Calculated properties

formula & symmetry & functional & heat of formation [eV/atom] \\
\hline
La4SbPSe2 & P2/m & r2SCAN+rVV10 & -1.99 \\
tetragonal Mn4YSi2 & P42/mnm & r²SCAN & -0.48 \\
orthorhombic YTaO8Te2 & Cmce & r²SCAN & -2.33 \\
orthorhombic Co2La3Si2 & Pbcm & r²SCAN & -0.47 \\
orthorhombic GaZn5Ti6 & Cmmm & r²SCAN & -0.27 \\
Ag3As2Se4 & C2/c & r²SCAN & -0.05 \\
La2Pd5Sb3 & Cmc21 & r²SCAN & -0.89 \\
tetragonal RhFeZr2 & P4/mmm & r²SCAN & -0.45 \\
Ni3PdPt12 & P4/mmm & r²SCAN & -0.07 \\
rhombohedral Ru3Hf2Sb2 & R3m & r²SCAN & -0.67 \\
cubic ZnCuLa2 & Fm-3m & r²SCAN & -0.20 \\
tetragonal AcNaOBr2 & P4/nmm & r2SCAN+rVV10 & -2.71 \\